DFT results

At the HISS level, SrCa2F6 [No. 162] shows a lowest optical phonon at the zone centre (negative if imaginary) of 84.30 cm⁻¹.

According to DFT (PBEsol), BaAgBiS3 [No. 11] has a lowest optical phonon at the zone centre (negative if imaginary) of 37.47 cm⁻¹.

According to r2SCAN+rVV10, GeV2S4Se2 [No. 164] has a lowest optical phonon at the zone centre (negative if imaginary) of 25.60 cm⁻¹.

According to DFT (r2SCAN), PbFCl-type zirconium oxysulfide has a lowest optical phonon at the zone centre (negative if imaginary) of 166.3 cm⁻¹, a mean lattice thermal conductivity at 300 K of 15.96 W/(m K), a lattice thermal conductivity across the c axis at 300 K of 18.69 W/(m K), a lattice thermal conductivity along the c axis at 300 K of 10.50 W/(m K) and a mean lattice thermal conductivity at 300 K with a single isotope of each element of 16.40 W/(m K).

At the DFT (r2SCAN) level, W3Cr [No. 65] shows a lowest optical phonon at the zone centre (negative if imaginary) of 99.56 cm⁻¹.

At the AM05 level, Cs2AuAs [No. 63] shows a lowest optical phonon at the zone centre (negative if imaginary) of 27.77 cm⁻¹.

At the hybrid DFT (HSE06) level, Mg3Zr2 [No. 166] (+3% (0001) biaxial strain) shows a lowest optical phonon at the zone centre (negative if imaginary) of 65.70 cm⁻¹.

According to DFT-LDA, TiS3 [Cmcm] (-1.5% biaxial strain in the (010) plane) has a lowest optical phonon at the zone centre (negative if imaginary) of 37.90 cm⁻¹.